First-principles data

aqueous cleavage of the Si-Si bond of Si(OSiH3)(SiH3)(OH)-SiH3 (a cluster model of silicon with oxygen) by HF, 3 added explicit waters, c(etchant) = 1 mol/L, associative path instead of the lowest path located by PBE0-D3(BJ)/SMD//B3LYP-D4 (remark: this method missed its lab check) → Δ‡G at 25 °C (greatest increase from the reactants or any preceding local minimum) 77.7 kJ/mol